First-principles data

In,Ta-codoped polar orthorhombic HfO$_{2}$ (Pca2₁) with 6.25% In and 6.25% Ta on the cation sites, 0 GPa, Hf$_{28}$In$_{2}$Ta$_{2}$O$_{64}$ quasirandom supercell, single configuration, single domain, 1-axis on the long axis, 3-axis on the polarization vector as defined from cubic fluorite
functional: DFT (r2SCAN)
remark: not checked against measurements
piezoelectric constant e$_{33}$: -1.33 C m⁻²
piezoelectric constant e$_{31}$: -2.14 C m⁻²
piezoelectric constant e$_{32}$: -1.47 C m⁻²
piezoelectric constant e$_{15}$: -0.33 C m⁻²
piezoelectric constant e$_{24}$: 0.62 C m⁻²